DFT results

- h-BN (P63/mmc), Ce on B's site: DD-RSH-CAM (remark: not checked against measurements) photoluminescence linewidth at room temperature for recombination of a conduction-band electron with the defect in charge state +1 0.68 eV
- Mn on the Al site at the Σ3 (112)[1-10] symmetric tilt grain boundary of CsCl-type RuAl, areal solute density 2.29 atoms/nm²: LDA (remark: the functionals differ on the solute's moment) magnetic moment of the Mn solute 1.40 Bohr magnetons
- amorphous InGaZnO4 (cooled at 3 K/ps), Ga atom (bonded to 4 O; 3.78 Å from the defect) at an O vacancy holding two H (charge 0; as two H on metals; the missing O was bonded to 2 In and 1 Ga; nearest metals Ga at 1.9 Å, In at 2.0 Å, In at 2.5 Å, Zn at 3.1 Å and Ga at 3.4 Å): r²SCAN (remark: such values missed their lab check; a learned potential made the glass) ⁷¹Ga quadrupole coupling constant (C_Q) -12.6 MHz, EFG tensor asymmetry 0.87
- a-Si3N4 with 4.3 NH2/nm² and 4.3 NH/nm², reaction N-H* + Ru(tmm)(CO)3 → N-Ru(CO)3(tmm·H)* (Ru(tmm)(CO)3 = tricarbonyl(trimethylenemethane)ruthenium) at a full inhibitor layer of butylamine (bound by BuNH2 → C4H11N*; 1.7 per nm²), lateral cell area: 1.16 nm²: ωB97M-V//r²SCAN+rVV10 (remark: not checked against measurements; its edge-sharing tetrahedra may be unusually reactive; one patch of a glass that a learned potential made; other bonds change too; the slab has a lower form) reaction energy from the separated reactants to the adsorbed products -0.78 eV